Calculated properties

At the SevenNet-0 (machine-learned potential) level, B20 ruthenium monosilicide (+2.25% equibiaxial strain in (001)) shows an E$_{strain}$ of 6.172 meV per atom and an average in-plane stress (σ$_{xx}$ + σ$_{yy}$)/2 (tensile > 0) of 3.415 GPa.

According to GGA-PBEsol, LiCuGa$_{2}$Se$_{4}$ (I-42m, no. 121) (uniaxial [100] strain of +0.5%) has an E$_{strain}$ of 0.070 meV per atom and a longitudinal stress in uniaxial tension (+) or compression (−) of 0.204 GPa.

At the r²SCAN level, ordered MgGa$_{1.5}$Al$_{0.5}$O$_{4}$ (R3m, no. 160) (-2.25% biaxial strain in (0001), no Poisson relaxation) shows an E$_{strain}$ of 15.95 meV per atom and an average in-plane stress (σ$_{xx}$ + σ$_{yy}$)/2 (tensile > 0) of -11.86 GPa.

According to vdW-DF-cx, ScInN2 (R3m) (+0.75% uniaxial strain along [0001]) has an E$_{strain}$ of 0.448 meV per atom and a longitudinal stress in uniaxial tension (+) or compression (−) of 1.308 GPa.

According to CHGNet 0.3.0 (machine-learned potential), beta′-molybdic oxide (P2$_{1}$/c, no. 14) (-2% equibiaxial strain in (001)) (remark: doubtful) has an E$_{strain}$ of 2.997 meV per atom and an average in-plane stress (σ$_{xx}$ + σ$_{yy}$)/2 (tensile > 0) of -1.207 GPa.

At the GGA-PBEsol level, Zr$_{3}$GeO$_{8}$ (I-42m, no. 121) (+1% equibiaxial strain in (110)) shows an E$_{strain}$ of 2.299 meV per atom and an average in-plane stress (σ$_{xx}$ + σ$_{yy}$)/2 (tensile > 0) of 3.333 GPa.

According to r²SCAN, ordered Si$_{0.5}$Ge$_{0.5}$ (P-6m2, no. 187) (+0.5% equibiaxial strain in (0001)) has an E$_{strain}$ of 0.630 meV per atom and an average in-plane stress (σ$_{xx}$ + σ$_{yy}$)/2 (tensile > 0) of 1.076 GPa.

According to rigid-ion Morse (force field), pyrochlore-type scandium disilicate (-3% equibiaxial strain in (111)) has an E$_{strain}$ of 5.313 meV per atom and an average in-plane stress (σ$_{xx}$ + σ$_{yy}$)/2 (tensile > 0) of -3.778 GPa.